DFT results

Q: What does r2SCAN+rVV10 give for MgCp2 adsorbed on hydroxylated bixbyite In2O3(111), with 3.4 bridging OH per nm² (undissociated, 0.56 molecules/nm²) (remark: not checked against measurements; partly dissociated, with a bond stretched by over 18%; a bond of the surface opens)?
A: The adsorption energy (negative if bound) is -1.47 eV.

Task: estimate the r2SCAN result for a Si dangling bond (backed by three Si, a centre of the Pb family) near the interface of SiO2 on Si0.75Ge0.25(110) pseudomorphic to Si (0.9 Å into the Si0.75Ge0.25 from interface 1, total charge 0, reaction: Si• + NH3 → Si-NH2 + H) (remark: one path at one site in one model; the bonds that change differ from those named; the released atom ends up bonded, not free; not checked against measurements).
Answer: energy of the transition state relative to the neutral dangling bond alone and NH3 in the gas 0.74 eV

Task: estimate the ωB97M-V/C-PCM//B3LYP-D4 result for the aqueous oxidation of the Si-P bond of SiH2(OH)-PH2 (a cluster model of phosphorus-doped silicon) by H2O2 with HCl (extra explicit H2O: 3, etchant: 1 M and preassociated, oxidation: multistep) (remark: this method missed its lab check).
Answer: Gibbs energy of the reactant complex relative to the separated reactants (25 °C) 16.9 kJ/mol, Gibbs energy of the first transition state relative to the separated reactants (Si-O forms and 2 H transfers, 25 °C) 53.8 kJ/mol, Gibbs energy of the intermediate relative to the separated reactants (adduct, 25 °C) 48.7 kJ/mol, Gibbs energy of the second transition state relative to the separated reactants (P-O forms, Si-P breaks, O-O breaks and H transfer, 25 °C) 98.6 kJ/mol and Gibbs energy of the product complex relative to the separated reactants (25 °C) -412.0 kJ/mol

Task: estimate the r2SCAN on HSE06 geometries result for germanium on the silicon site neighboring a copper interstitial defect (Ge_Si–Cu_i) in α-quartz silica (space group P3221, trigonal) (charge 0, spin 1/2, about C1 symmetry, nucleus: Ge with 4 O at 1.76 to 2.09 Å and 1 Cu at 2.33 Å, part of the defect, 2.33 Å from the atom with the most spin) (remark: this charge is never the stable one).
Answer: quadrupole coupling eQVzz/h of ⁷³Ge 41.2 MHz and net spin on the atom (in its Voronoi cell) 0.240 electrons